* RbAg2NbS4 (I222): r2SCAN formation energy per atom -0.85 eV atom⁻¹
* Fe3TiN4 (R-3m): OFR2 formation energy per atom -0.44 eV atom⁻¹